Computed values

Compound, Space group, Theory, Remark, ΔE_mix vs. I-4 MgIn2Se4 and I-4 MgIn2S4 [meV/atom]
In2MgSe2S2, P1, r2SCAN50, doubtful: it includes the strain energy of another functional's geometry, 2.638